First-principles data

rhombohedral Cu2SnCl6 (R-3) by rVV10 → C33 30.19 GPa, C44 5.05 GPa, VRH Poisson's ratio 0.305
Ta5NbW3Ru3 (Pm), neutral Ta-on-Ru antisite (site 3 of 3), 24-atom cell, from the pure elements by vdW-DF3-opt1 (remark: doubtful: it includes the strain energy of another functional's geometry) → ΔEf 0.70 eV
monoclinic TiTa2W8(001) (C2/m), film 13.7 angstroms in thickness by EAM (force field) → γ_surf 2.90 J/m^2
Ni3C (R-3c) by r²SCAN+rVV10 → near-Fermi-level density of states (DOS, window half-width ≈ 0.4 eV) 0.583 states/eV per atom